DFT results

Task: estimate the r²SCAN+rVV10 result for the band of the Mo-O stretch of O bonded to Mo (one mode per cell) at the reacting site before the step O-MoOCl3* + H2S → O-MoOCl2(SH)* + HCl (earlier: MoOCl4 binds at O-H and loses Cl as HCl) on alpha-cristobalite SiO₂ (101) surface carrying 4.9 × 10¹⁴ single silanols/cm² (1.6 nm² cell) (remark: such values missed their lab check in r2SCAN+rVV10).
Answer: harmonic wavenumber 1057 cm-1 and harmonic wavenumber with D in place of H 1057 cm-1